DFT results

bare Cu(111), surface Cu atom (bonded to 9 Cu, and to Hf of the adsorbate; 0.3 Å below the adsorbate-free surface's top heavy atom) beside intact adsorbed HfI4, coverage 1.14 per nm² by r2SCAN on r2SCAN+rVV10 geometries -> Bader atomic charge q(Cu) in the electronic ground state -0.41 e, QTAIM charge of Cu in the presence of the core hole, including the hole's charge 0.04 e